DFT results

- reaction Mo(PhEt)* + O* → Mo* + cyclo[C(CH2CH3)(O)CHCHCHCHCH]* on Mo(321), PhEt: ethylbenzene: optB88-vdW//rev-vdW-DF2 (remark: this method puts whole depositions too far uphill) ΔE of reaction with adsorbates at infinite separation 1.63 eV
- the reaction cyclo[C(CH2CH3)CH(O)CHCHCHCH]* → cyclo[C(CH2CH2)CH(O)CHCHCHCH]* + H* on Ru(10-15): optB88-vdW//rev-vdW-DF2 (remark: not checked against measurements) ΔE of reaction with adsorbates at infinite separation -0.32 eV
- amorphous SiOₓ with x = 1.5 (modelled as Si44O66), reaction Si-Si + NH3 → Si-NH2 + H-Si of one molecule with one Si-Si bond, lowest found in a search over such bonds: r2SCAN+rVV10 (remark: this method missed its lab check on reaction energies; the glass is a bond-switching model) reaction energy relative to the gas-phase molecule and the pristine glass (negative = exothermic) -1.65 eV
- amorphous HfO2 with 6.7 OH per nm², reaction O-H* + Hf(MeCp)2Me(OMe) → O-Hf(MeCp)2Me* + MeOH (Hf(MeCp)2Me(OMe) = methoxo(methyl)bis(methylcyclopentadienyl)hafnium) at a full inhibitor layer of bis(dimethylamino)dimethylsilane (bound by SiMe2(NMe2)2 + H* → SiC4H12N* + C2H7N; 1.7 per nm²), 1.19 nm² cell: optB88-vdW//r2SCAN+rVV10 (remark: not checked against measurements; a product has no bond to the surface, and might desorb; a surface atom is drawn up, over an unknown barrier; one patch of a glass that a learned potential made) reaction energy to the adsorbed products, relative to the separated reactants 0.26 eV, reaction energy to the fully separated products, referenced to the separated reactants 1.29 eV